Computed values

## a-SiO₂ functionalized with OH at 4.1 groups/nm², C atom (in C7H9O2Si; bonded to 2 C and Si) of the adsorbed product of the step O-SiPh(OMe)2* + H2O → O-SiPh(OH)(OMe)* + MeOH (earlier: SiPh(OMe)3 binds at O-H and loses OMe as MeOH), at a coverage of 0.69/nm²
HSE06 ΔSCF on r2SCAN+rVV10 geometries results
remark: its lab check passed, but had no case like this; one small patch, and a learned potential made the glass; the surface is metastable, as it has a lower form; the product may have lower forms
core-level C 1s binding energy (from the vacuum level of the adsorbate-free surface, calibrated to one measured line): 289.67 eV

## a-Al₂O₃ functionalized with OH at 7.2 groups/nm², C atom (bonded to H, 2 C and Mg; one of 2 alike) of intact adsorbed MgCp2, at a coverage of 0.90/nm²
PBEsol ΔSCF on r2SCAN+rVV10 geometries results
remark: its lab check passed, but had no case like this; one small patch, and a learned potential made the glass; the surface is metastable, as it has a lower form; partly dissociated, with a bond stretched by over 18%; a bond of the surface opens
core-level C 1s binding energy (from the vacuum level of the adsorbate-free surface, calibrated to one measured line): 288.02 eV

## O(2×2)/Ru(0001) surface with hcp-site O at 1/4 ML coverage, C atom (in C2H5; bonded to 2 H and C, and to 2 Ru of the surface) of reacted RuCpEt(CO)2 (split into C7H5O2Ru (on Ru) and C2H5 (on Ru)), at a coverage of 0.99/nm²
PBEsol ΔSCF on r2SCAN+rVV10 geometries results
remark: its lab check passed, but had no case like this; other products may be lower
core-level C 1s binding energy (from the Fermi level, calibrated to one measured line): 283.85 eV